First-principles data

At the DFT (r2SCAN) level, AgInS2 (P-4m2) shows a lattice thermal conductivity along a at 300 K by the Boltzmann equation in r2SCAN of 1.74 W/(m K), a lattice thermal conductivity along b at 300 K by the Boltzmann equation in r2SCAN of 1.74 W/(m K), a lattice thermal conductivity along c at 300 K by the Boltzmann equation in r2SCAN of 0.89 W/(m K), a free path beyond which half of the heat is carried at 300 K by the Boltzmann equation in r2SCAN of 7.9 nm, a mean lattice thermal conductivity with one isotope of each element at 300 K by the Boltzmann equation in r2SCAN of 1.46 W/(m K) and a share of the heat-carrying phonons' scattering that is by four-phonon collisions at 300 K by the Boltzmann equation in r2SCAN of 42.4 %.
At the DFT (r2SCAN) level, ZnYAsO (P4/nmm) shows a lattice thermal conductivity along a at 300 K by the Boltzmann equation in r2SCAN of 6.54 W/(m K), a lattice thermal conductivity along b at 300 K by the Boltzmann equation in r2SCAN of 6.54 W/(m K), a lattice thermal conductivity along c at 300 K by the Boltzmann equation in r2SCAN of 3.02 W/(m K), a free path beyond which half of the heat is carried at 300 K by the Boltzmann equation in r2SCAN of 15.5 nm, a mean lattice thermal conductivity with one isotope of each element at 300 K by the Boltzmann equation in r2SCAN of 5.39 W/(m K) and a share of the heat-carrying phonons' scattering that is by four-phonon collisions at 300 K by the Boltzmann equation in r2SCAN of 7.9 %.
According to DFT (r2SCAN), LaNb3O9 (P21/m) has a lattice thermal conductivity along a at 300 K by the Boltzmann equation in r2SCAN of 1.39 W/(m K), a lattice thermal conductivity along b at 300 K by the Boltzmann equation in r2SCAN of 2.06 W/(m K), a lattice thermal conductivity along c at 300 K by the Boltzmann equation in r2SCAN of 1.47 W/(m K), a free path beyond which half of the heat is carried at 300 K by the Boltzmann equation in r2SCAN of 4.5 nm, a mean lattice thermal conductivity with one isotope of each element at 300 K by the Boltzmann equation in r2SCAN of 1.62 W/(m K) and a share of the heat-carrying phonons' scattering that is by four-phonon collisions at 300 K by the Boltzmann equation in r2SCAN of 15.4 %.
At the DFT (r2SCAN) level, AgAlTe2 (I-42d) shows a lattice thermal conductivity along a at 300 K by the Boltzmann equation in r2SCAN of 1.67 W/(m K), a lattice thermal conductivity along b at 300 K by the Boltzmann equation in r2SCAN of 1.67 W/(m K), a lattice thermal conductivity along c at 300 K by the Boltzmann equation in r2SCAN of 1.59 W/(m K), a free path beyond which half of the heat is carried at 300 K by the Boltzmann equation in r2SCAN of 68.8 nm, a mean lattice thermal conductivity with one isotope of each element at 300 K by the Boltzmann equation in r2SCAN of 1.65 W/(m K) and a share of the heat-carrying phonons' scattering that is by four-phonon collisions at 300 K by the Boltzmann equation in r2SCAN of 23.0 %.